formula, symmetry, theory, remark, Sc3InAlN5–Y3InAlN5 mixing energy (Imm2 endmembers as reference) [meV/atom]
YSc2InAlN5, No. 44, DFT (LDA), doubtful: it includes the strain energy of another functional's geometry, 5.507